First-principles data

## fourth transition state in the aqueous cleavage of the Ge-O bond of Ge(OH)F2-OSiH3 (a cluster model of SiGe's oxide) by acid hydrolysis with H3O⁺, 3 further explicit waters, etchant at 1 mol/L, associative path; at this point: Ge-O breaks
B3LYP-D4/C-PCM results
distance between the central Ge and the leaving O: 2.873 angstrom
imaginary frequency (absolute value): 58 cm⁻¹

## third intermediate in the aqueous cleavage of the Ge-O bond of Ge(OGeH3)2(OH)-OGeH3 (a cluster model of GeO2) by acid hydrolysis with H3O⁺, 3 further explicit waters, etchant at 1 mol/L, associative path; at this point: adduct
B3LYP-D4/C-PCM results
distance between the central Ge and the leaving O: 1.782 angstrom

## third transition state in the aqueous cleavage of the Ge-O bond of Ge(OH)3-OSiH3 (a cluster model of SiGe's oxide) by H3PO4, 6 further explicit waters, etchant at 1 mol/L, associative path; at this point: Ge-O breaks
B3LYP-D4/C-PCM results
distance between the central Ge and the leaving O: 2.535 angstrom
imaginary frequency (absolute value): 76 cm⁻¹

## the transition state in the aqueous cleavage of the Ge-O bond of Ge(SiH3)3-OH (a cluster model of SiGe) by water, 3 further explicit waters, in pure water, direct path with no adduct; at this point: Ge-O forms, Ge-O breaks and 4 H transfers
B3LYP-D4/C-PCM results
distance between the central Ge and the leaving O: 2.301 angstrom
imaginary frequency (absolute value): 203 cm⁻¹
r(Ge–O, forming): 2.152 angstrom
forming bond–leaving group bond angle: 170 °

## the third intermediate in the aqueous cleavage of the Ge-O bond of Ge(OH)3-OSiH3 (a cluster model of SiGe's oxide) by oxalic acid, 3 further explicit waters, etchant at 1 mol/L, associative path; at this point: adduct
B3LYP-D4/C-PCM results
distance between the central Ge and the leaving O: 1.815 angstrom

## second transition state in the aqueous cleavage of the Ge-O bond of GeF3-OSi(OH)3 (a cluster model of a silicate of Ge) by H2O2 (keeping its O-O bond), 3 further explicit waters, etchant at 1 mol/L, associative path; at this point: Ge-O forms
B3LYP-D4/C-PCM results
distance between the central Ge and the leaving O: 1.769 angstrom
imaginary frequency (absolute value): 72 cm⁻¹
r(Ge–O, forming): 3.040 angstrom
forming bond–leaving group bond angle: 76 °

## intermediate in the aqueous cleavage of the Ge-O bond of Ge(GeH3)3-OGeH3 (a cluster model of germanium's native oxide) by HF, 3 further explicit waters, etchant at 1 mol/L, associative path; at this point: adduct
B3LYP-D4/C-PCM results
distance between the central Ge and the leaving O: 2.510 angstrom
germanium–fluorine distance in the new bond: 1.928 angstrom
∠(new ligand–central atom–leaving group): 175 °